| crystal | space group | theory | C_abs/V of a small sphere in water (400–700 nm) [μm²/μm³] | C_abs/V of a small sphere in water (700–1350 nm) [μm²/μm³] |
|---|---|---|---|---|
| Ir4PdIn5 | P4/mmm, No. 123 | DFT (r2SCAN) | 18 | 6.6 |
| Pd7SnSb2As2 | I4/mmm, No. 139 | DFT (r2SCAN) | 16 | 3.2 |